Calculated properties

Calculations on the P4/nmm CuMnAs(110)/Cmcm BaPdS2(110) interface with r2SCAN+rVV10 (remark: this method failed a lab check: work of separation) yield an ideal work of separation of 1.28 J/m².

Calculations on the Pm-3m yttrium hexaboride (111)/P-3m1 BaMg2As2(0001) interface with r2SCAN+rVV10 (remark: this method failed a lab check: work of separation) yield an ideal work of separation of 0.899 J/m².

Calculations on P-3m1 Ta2C(01-11) on P4/nmm NaMgAs(101) with r2SCAN+rVV10 (remark: this method failed a lab check: work of separation) yield an ideal work of separation of 1.19 J/m².

Calculations on the Fm-3m copper(111)/P-62m palladium silicide (0001) interface with r2SCAN+rVV10 yield an ideal work of separation of 3.00 J/m², a shortest distance across the interface of 2.50 Å and a work function difference (Cu minus Pd2Si) of 0.547 eV.